Computed values

When the substitutional Al-Si pair (both on Cu sites) in copper (Fm-3m, cubic) (3.61 Å pair in a 108-site cell, parent sites 3.57 Å apart, 4 host atoms common to both first shells) is calculated with RPBE on rescaled r2SCAN geometries (remark: the same calculation in r2SCAN missed its lab check on indium's pairs in Cu and Ag; may not be converged with the k-mesh), the binding energy E_b (positive values indicate an attractive interaction) is 0.000 eV.
We ran RPBE on r2SCAN+rVV10 geometries on single Rh atom on freestanding 1H-MoTe2 monolayer with one Te vacancy in the top Te layer (remark: the same calculation in r2SCAN+rVV10 missed its lab check) and found that its binding strength at the deepest site, measured from the isolated atom (positive if bound) is 4.48 eV, its penetration transition-state energy vs. free atom is -2.02 eV, its energy at the global minimum site vs. adatom on the pristine sheet is -1.98 eV and its energy at the through-sheet saddle point with respect to an adatom on the defect-free sheet is 0.48 eV.
When one Sb atom on free-standing monolayer h-BN with a 21.8° tilt boundary of pentagons and heptagons, with N-N bonds is calculated with rev-vdW-DF2 on r2SCAN+rVV10 geometries (remark: the same calculation in r2SCAN+rVV10 missed its lab check), the binding strength at the deepest site, measured from the isolated atom (positive if bound) is 1.15 eV, the penetration transition-state energy vs. free atom is 2.82 eV, the energy at the global minimum site vs. adatom on the pristine sheet is -0.98 eV and the energy at the through-sheet saddle point with respect to an adatom on the defect-free sheet is 3.00 eV.
We ran HSE06+rVV10 on r2SCAN+rVV10 geometries on one W atom on free-standing monolayer 1H-MoTe2 with one Te vacancy in the upper face (remark: the same calculation in r2SCAN+rVV10 missed its lab check) and found that its binding strength at the deepest site, measured from the isolated atom (positive if bound) is 6.44 eV, its penetration transition-state energy vs. free atom is -2.11 eV, its energy at the global minimum site vs. adatom on the pristine sheet is -4.75 eV and its energy at the through-sheet saddle point with respect to an adatom on the defect-free sheet is -0.42 eV.